First-principles data

optB88-vdW//rev-vdW-DF2 run on elementary step HI(ads) + Cl(ads) → HCl(ads) + I(ads) on Co(0001) (remark: not checked against measurements) finished: reaction energy with each species adsorbed separately = -0.28 eV
rev-vdW-DF2 run on the reaction SiClF* → SiF* + Cl* on Ru/Si-terminated CsCl-type RuSi(110) (remark: not checked against measurements) finished: reaction energy with each species adsorbed separately = 0.48 eV
RPBE//rev-vdW-DF2 run on loss of one O atom from adsorbed MoOI2 to the Mo(321) surface, leaving MoI2* and O* (remark: this method puts whole depositions too far uphill; a bond is so stretched that an adsorbate may be little more than its pieces) finished: reaction energy with each species adsorbed separately = -0.38 eV
rev-vdW-DF2 run on scission of surface-bound CCC(C)O into surface-bound CCO and C2 on Ru(10-11) (remark: not checked against measurements) finished: reaction energy with each species adsorbed separately = -0.50 eV
rev-vdW-DF2//r²SCAN+rVV10 run on otherwise clean Si(001) surface in its 2×1 reconstruction under −3.0% in-plane strain, reaction SiH2* → SiH* + H* (decomposition of an adsorbed fragment; the group's H moves to a surface Si atom that is two bonds from its site) bridging the two atoms of one dimer (Si and Si), 2.22 nm² surface cell (remark: not checked against measurements) finished: reaction energy into the product at the optimal site identified = 0.05 eV
optB88-vdW//rev-vdW-DF2 run on the reaction CHCHCHC* → CHCHC* + CH* on Ni/Si-terminated NiSi(010) (axes b < a < c) (remark: not checked against measurements; the surface itself rearranges) finished: reaction energy with each species adsorbed separately = 0.13 eV
r²SCAN+rVV10//rev-vdW-DF2 run on reaction Ir(acac)2* + O* → Ir(acac)* + CH3C(O)2CHC(CH3)O* on Ir(111), acac: acetylacetonate (remark: this method puts whole depositions too far uphill) finished: reaction energy with each species adsorbed separately = 0.00 eV
r²SCAN+rVV10 run on OH-terminated amorphous SiO2 (4.1 OH nm⁻²), reaction O-[C5H13O2Si]* + RuCp2 → O-Ru(C5H5)* + [C5H13O2Si]C5H5 (RuCp2 = bis(cyclopentadienyl)ruthenium) at a full inhibitor layer of trimethoxy(propyl)silane (bound by Si(nPr)(OMe)3 + H* → SiC5H13O2* + CH4O; 2.8 per nm²), less one molecule per cell,, 1.45 nm² supercell (remark: not checked against measurements; one patch of a glass that a learned potential made; the separated products may be too high; the slab has a lower form) finished: reaction energy from the separated reactants to the separated products = 3.44 eV